optB88-vdW gives monoclinic ordered Zr0.5Ti0.5Ni2Te3 in #6 an average DOS within approximately ±0.4 eV of the Fermi level of 0.814 states/eV per atom.